Computed values

PtCu<sub>4</sub>Co<sub>3</sub> (P3m1), (0001) biaxial strain, ε = +2.4% by MACE-MPA-0 (machine-learned potential) -> volume 12.7 Å³ per atom
Mo<sub>2</sub>WN<sub>3</sub> (Cmc2<sub>1</sub>), (001) biaxial strain, ε = +0.75% by PET-OMAD-S (machine-learned potential) -> volume 9.9 Å³ per atom